{"compound": "Zr2PbBaO6", "space_group": "Pmm2", "method": "HSE06@PBE", "calculated E_g [eV]": 4.90}
{"compound": "MgLaYO4", "space_group": "I4mm", "method": "SCAN", "orientationally averaged effective hole mass (harmonic average) [m₀]": 1.748}
{"compound": "Mo2W2S7Se", "space_group": "Cm", "system": "-1.2% isotropic strain within the (100) plane", "method": "PBE+D3(BJ)", "remark": "doubtful", "electron effective mass [m₀]": 0.50}
{"compound": "Bi3SbSeTe5", "space_group": "Cm", "method": "PET-OMAD-S (machine-learned potential)", "ΔH_f [eV per atom]": -0.22}
{"compound": "Sc4YBN6", "space_group": "P3m1", "method": "PBEsol", "electron effective mass [m₀]": 0.39}
{"compound": "Al2LaCsGe2", "space_group": "Pmm2", "system": "+1.2% isotropic strain within the (001) plane", "method": "PBE", "average volume per atom [A^3/atom]": 28.5}
{"compound": "K2Se5", "space_group": "P212121", "method": "PBEsol+D3(BJ)", "remark": "doubtful: it includes the strain energy of another functional's geometry", "ΔH_f [eV per atom]": -0.51}
{"compound": "WMg6TeO12", "space_group": "R-3", "method": "r2SCAN", "calculated E_g [eV]": 3.91}
{"compound": "tungsten digermanide", "space_group": "I4/mmm", "method": "MS2", "DOS within ~0.2 eV of E_F [states/eV per atom]": 0.258, "average v_F [10⁵ m/s]": 4.617}
{"compound": "AlGaInN3", "space_group": "P3m1", "system": "-1.5% isotropic strain within the (11-20) plane", "method": "HSE06@PBE", "calculated lowest direct bandgap [eV]": 3.060}
{"compound": "Cd5S4Se", "space_group": "R3m", "system": "-0.8% isotropic strain within the (10-10) plane", "method": "Stillinger-Weber (force field)", "average volume per atom [A^3/atom]": 25.1}
{"compound": "TaMoCuAl5", "space_group": "P4/mmm", "method": "rSCAN", "remark": "doubtful: it includes the strain energy of another functional's geometry", "ΔH_f [eV per atom]": -0.27}
{"compound": "Sc3InN4", "space_group": "Pmm2", "method": "SCAN", "remark": "doubtful", "orientationally averaged effective hole mass (harmonic average) [m₀]": 0.739}
{"compound": "Pb4SSe2Te", "space_group": "C2/m", "method": "RPBE", "remark": "doubtful: it includes the strain energy of another functional's geometry", "ΔH_f [eV per atom]": -0.52}
{"compound": "Mo4S3Se3Te2", "space_group": "P3m1", "method": "PBE", "remark": "doubtful: the gap is so narrow that the bands may be inverted", "orientationally averaged effective hole mass (harmonic average) [m₀]": 0.934}
{"compound": "PtZrS4", "space_group": "P2/m", "system": "-1% isotropic strain within the (100) plane", "method": "GW (G₀W₀@PBE)", "calculated lowest direct bandgap [eV]": 1.320}
{"compound": "InAlPSb", "space_group": "R3m", "system": "+1% uniaxial strain along [11-20]", "method": "PBE", "length of lattice vector a [Å]": 4.315, "c [Å]": 20.96, "theoretical density [g/cm^3]": 4.311, "⟨d_NN⟩ [Å]": 2.510, "distance from indium to the closest atom in its first coordination shell [Å]": 2.624, "maximum distance from In to its first-shell neighbors [Å]": 2.859}
{"compound": "Ge5SiN8", "space_group": "I-4", "method": "PBEsol", "remark": "doubtful", "orientationally averaged effective hole mass (harmonic average) [m₀]": 1.422}
{"compound": "Zn5HgTe6", "space_group": "Cm", "system": "-1% isotropic strain within the (100) plane", "method": "PET-MAD-S 1.6+D3(BJ) (machine-learned potential)", "average volume per atom [A^3/atom]": 28.6}
{"compound": "Na6SiTe", "space_group": "Pmmm", "method": "PET-MAD-S 1.6 (machine-learned potential)", "ΔH_f [eV per atom]": -0.28}
{"compound": "GaAuSeTe", "system": "2D slab", "method": "PBE", "DOS within ~0.2 eV of E_F [states/eV per atom]": 0.647}
{"compound": "IrPtGeSi", "space_group": "Pm", "method": "MACE-MPA-0 (machine-learned potential)", "remark": "without LO-TO splitting", "highest Γ-point phonon frequency [cm⁻¹]": 368}
{"compound": "molybdenum trioxide", "system": "2D slab, under an in-plane biaxial strain of +0.8%", "method": "revPBE", "calculated E_g [eV]": 2.06}
{"compound": "stannite Cu2HgSiTe4", "space_group": "I-42m", "method": "AM05", "average volume per atom [A^3/atom]": 28.2}